First-principles data

We ran r2SCAN+D4 on SiNH6F2 [P-3] and found that its formation energy is -0.84 eV/atom.
We ran r2SCAN+rVV10 on Ag2BaTe2 [I4/mmm] (no spin) and found that its shear modulus G is 17 GPa and its Young modulus is 45 GPa.
We ran PBEsol+U+V (U and V by linear response) on MnNiAc2O6 [R-3] (element: Mn) and found that its largest magnetic moment on any atom calculated with PBEsol+U+V is 2.92 μB.
When Ba3FeS5 [P-6] is calculated with r2SCAN+rVV10, the formation energy is -1.75 eV/atom.
We ran r²SCAN on In4IrNa [Fmmm] and found that its volume per atom is 23.7 Å^3/atom.
When Li7O2F3 [P3m1] is calculated with r²SCAN, the magnetization M is 0.00 Bohr magnetons per atom.
We ran GGA-PBE on rhombohedral CeBaO3 and found that its mass per unit volume is 6.20 g/cc, its E_hull (compound itself excluded from the hull) is -35 meV atom⁻¹ and its atomization energy per atom is 6.29 eV/atom. As measured, CeBaO3 (tetragonal) has a density of 6.363 g/cm³.
We ran r²SCAN on HfNbGaC [R3m] and found that its formation energy is -0.68 eV/atom.